Computed values

Within GGA-PBE, 2H-LiNbS2 (space group P63/mmc) (remark: without LO-TO splitting) is found to have a highest phonon wavenumber at q = 0 (without LO–TO splitting) of 444 1/cm.
Within PET-OMAD-S (machine-learned potential), rock salt TiN (ε<sub>biax</sub> = -4.5% in the (001) plane) (remark: without LO-TO splitting) is found to have a highest phonon wavenumber at q = 0 (without LO–TO splitting) of 672 1/cm.